Computed values

We ran r²SCAN on HSE06 geometries on the nitrogen-silicon pair (NGe–SiGe) in Ge (germanium) (at the measured lattice, charge 0, spin 1/2, about Cs symmetry, nucleus: Ge with 4 Ge at 2.45 Å, 4.0 Å from the atom with the most spin, mean of 2 alike) and found that its spin density integrated over the atom's Voronoi cell is 0.036 electrons.
We ran PBEsol on HSE06 geometries on the gallium-nickel pair (Ga_Si–Ni_i) in Si (silicon) (charge 0, spin 1/2, about Cs symmetry, nucleus: Si with 1 Ni at 2.33 Å, 3 Si at 2.34 to 2.37 Å and 1 Ga at 2.55 Å, 2.33 Å from the atom with the most spin, mean of 2 alike) and found that its spin density integrated over the atom's Voronoi cell is 0.064 electrons.
When the fluorine-nitrogen pair (FO–NO) in bixbyite yttrium oxide (charge +1, spin 1/2, about C1 symmetry, nucleus: Y with 4 O at 2.16 to 2.30 Å, 1 N at 2.31 Å and 1 F at 2.53 Å, 2.31 Å from the atom with the most spin) is calculated with DD-PBE0 on HSE06 geometries, the spin density integrated over the atom's Voronoi cell is -0.004 electrons.
When W on Si's site in 3C-SiC (F-43m) (3C polytype, charge +1, spin 1/2, about D2d symmetry, nucleus: W with 4 C at 1.99 Å, part of the defect and with the most spin) is calculated with DFT-HSE06, the spin density integrated over the atom's Voronoi cell is 0.709 electrons, the Ns↑ − Ns↓ in the atom's PAW sphere is 0.058 electrons, the d-projected spin magnetization within the atom's PAW sphere is 0.662 electrons and the f-electron spin density integrated over the atomic PAW sphere is -0.001 electrons.
When Ga on Si's site next to Ga on Si's site in zinc-blende SiGe (F-43m) (an ordered alloy, charge -1, spin 1/2, about C2v symmetry, nucleus: Si with 4 Ge at 2.39 to 2.41 Å, 6.1 Å from the atom with the most spin, mean of 4 alike) is calculated with r²SCAN on HSE06 geometries (remark: the cell is far too small for this state), the spin density integrated over the atom's Voronoi cell is 0.009 electrons.
When the scandium-vacancy pair (ScAl–VAl) in AlN (aluminum nitride) (charge 0, spin 3/2, about Cs symmetry, nucleus: Al with 4 N at 1.87 to 1.89 Å, 1.87 Å from the atom with the most spin, mean of 2 alike, the higher in isotropic coupling's size of 2 such) is calculated with DD-PBE0 on HSE06 geometries, the spin density integrated over the atom's Voronoi cell is -0.001 electrons.
We ran PBEsol on HSE06 geometries on the tungsten-hydrogen pair (W_Hf–H_i) in monoclinic hafnium oxide (P21/c) (charge -1, spin 1, about C1 symmetry, nucleus: Hf with 7 O at 2.03 to 2.27 Å, 3.3 Å from the atom with the most spin) and found that its spin density integrated over the atom's Voronoi cell is 0.008 electrons.
We ran DFT-HSE06 on the hafnium-vacancy pair (HfLa–VO) in hexagonal lanthanum oxide (charge -3, spin 1, on the O site with 4 La at a mean 2.39 Å, about Cs symmetry, nucleus: Hf with 3 O at 2.04 Å, part of the defect, 3.44 Å from the atom with the most spin) (remark: the ground state is unsure) and found that its spin density integrated over the atom's Voronoi cell is 0.104 electrons, its Ns↑ − Ns↓ in the atom's PAW sphere is -0.004 electrons, its p-orbital spin population in the atom's PAW sphere is 0.004 electrons and its d-projected spin magnetization within the atom's PAW sphere is 0.046 electrons.
We ran r²SCAN on HSE06 geometries on the niobium-yttrium pair (NbZr–YZr) in baddeleyite (zirconia) (charge -1, spin 1/2, about C1 symmetry, nucleus: Zr with 7 O at 2.05 to 2.28 Å, 3.42 Å from the atom with the most spin) and found that its spin density integrated over the atom's Voronoi cell is 0.011 electrons.
We ran DD-PBE0 on HSE06 geometries on the magnesium-vacancy pair (MgGa–VP) in GaP (gallium phosphide) (charge -1, spin 1/2, about Cs symmetry, nucleus: Ga with 3 P at 2.38 to 2.41 Å, with the most spin) and found that its spin density integrated over the atom's Voronoi cell is 0.348 electrons.
We ran r²SCAN on HSE06 geometries on the gallium-hydrogen pair (Ga_Hf–H_i) in ordered Hf0.5Zr0.5O2 (Pc) (polar orthorhombic phase, Hf and Zr in alternate (001) planes, charge -1, spin 1/2, about C1 symmetry, nucleus: Hf with 7 O at 2.05 to 2.25 Å, 3.39 Å from the atom with the most spin) (remark: this charge is never the stable one) and found that its spin density integrated over the atom's Voronoi cell is 0.004 electrons.
We ran r²SCAN on HSE06 geometries on the silicon-yttrium pair (SiHf–YHf) in zircon-type hafnium silicate (charge 0, spin 1/2, about Cs symmetry, nucleus: Y with 8 O at 2.20 to 2.50 Å, part of the defect, 2.5 Å from the atom with the most spin) (remark: a lower, rearranged state exists) and found that its spin density integrated over the atom's Voronoi cell is -0.005 electrons.
We ran r²SCAN on HSE06 geometries on Hf on Al's site next to a vacancy of Al in alpha-Al2O3 (R-3c) (charge +2, spin 2, about C1 symmetry, nucleus: Hf with 6 O at 1.93 to 2.22 Å, part of the defect, 4.4 Å from the atom with the most spin) (remark: the ground state is unsure) and found that its spin density integrated over the atom's Voronoi cell is -0.003 electrons.
We ran DFT-HSE06 on copper substituting for tin (CuSn) in cassiterite (tin dioxide) (charge 0, spin 3/2, about C2v symmetry, nucleus: Sn with 6 O at 2.02 to 2.22 Å, 3.92 Å from the atom with the most spin, mean of 2 alike) (remark: the ground state is unsure) and found that its spin density integrated over the atom's Voronoi cell is -0.006 electrons, its Ns↑ − Ns↓ in the atom's PAW sphere is -0.003 electrons, its p-orbital spin population in the atom's PAW sphere is -0.006 electrons, its d-projected spin magnetization within the atom's PAW sphere is -0.002 electrons and its f-electron spin density integrated over the atomic PAW sphere is 0.001 electrons.
We ran PBEsol on HSE06 geometries on the boron-oxygen pair (BSi–ON) in sinoite (disilicon dinitride oxide) (charge -1, spin 1/2, about C1 symmetry, nucleus: Si with 1 O at 1.61 Å and 3 N at 1.73 to 1.74 Å, 2.74 Å from the atom with the most spin) (remark: this charge is never the stable one) and found that its spin density integrated over the atom's Voronoi cell is 0.004 electrons.
When cadmium substituting for silicon (CdSi) in beta-silicon nitride (P63/m) (charge -1, spin 1/2, about Cs symmetry, nucleus: Si with 4 N at 1.72 to 1.73 Å, 1.73 Å from the atom with the most spin, the lower in isotropic coupling's size of 2 such) is calculated with r²SCAN on HSE06 geometries, the spin density integrated over the atom's Voronoi cell is 0.005 electrons.